| compound | case | method | remark | quadrupole coupling C_Q of ¹⁷O [MHz] | field-gradient asymmetry η |
|---|---|---|---|---|---|
| In-Ga-Zn oxide (amorphous, 1:1:2 metal atomic ratio) | O atom (bonded to 1 In, 1 Ga and 1 Zn at 1.81 to 2.16 Å), sample 1, generated by quenching, no defect introduced | r2SCAN | such values missed their lab check; a learned potential made the glass | 4.70 | 0.70 |